First-principles data

Crystal & Space group & Theory & Average on-site force constant of Cs [N/m] & Average on-site force constant of Cu [N/m] & Average on-site force constant of O [N/m] \\
\hline
CsCuO$_{2}$ & Cmcm, orthorhombic & DFT (r2SCAN) & 35 & 451 & 209 \\